DFT results

According to r2SCAN+rVV10, the reaction Ge-S + HBr → Ge-Br + H-S of one molecule with one Ge-S bond in GeS2 (amorphous) (at one 2.22 Å bond picked as typical, with the attacked Ge bonded to 4 S, and the leaving S to 2 Ge at an angle of 106° to the bond, before the molecule comes) (remark: a learned potential made the glass) has a net atomic charge on the attacked Ge (Bader) of 1.41 e and a Bader charge of the leaving sulfur of -0.70 e.